Computed values

formula  symmetry  theory  dE_g/dT near 300 K (fixed lattice, r2SCAN phonons) [meV/K]
MgAs<sub>2</sub>  I4<sub>1</sub>22, #98  r2SCAN meta-GGA  -0.369
Ca<sub>2</sub>Si<sub>5</sub>N<sub>8</sub>  Cc, #9  r2SCAN meta-GGA  -0.512
BaBe(AsO4)F  Cc  r2SCAN meta-GGA  -1.939